First-principles data

r2SCAN gives an isolated Ta solute atom in Mo4N3 in Imm2 a tantalum heat of solution of -1.26 eV, a ΔH_sol(Ta) at saturation of 0.37 eV and a Ta impurity relaxation volume Ω_rel of 1.8 Å3.

r2SCAN predicts that an isolated Ta solute atom in Zr6Ga2C in P2_1/c has a tantalum heat of solution of 0.37 eV, a ΔH_sol(Ta) at saturation of 0.37 eV and a Ta impurity relaxation volume Ω_rel of -5.9 Å3.

r2SCAN gives an isolated Ta solute atom in V2Mo2C3 in C2/m a tantalum heat of solution of -1.01 eV, a ΔH_sol(Ta) at saturation of 0.14 eV and a Ta impurity relaxation volume Ω_rel of 1.3 Å3.

r2SCAN predicts that an isolated Ta solute atom in NbB3 in C2/c has a tantalum heat of solution of -2.30 eV, a ΔH_sol(Ta) at saturation of 0.12 eV and a Ta impurity relaxation volume Ω_rel of -0.3 Å3.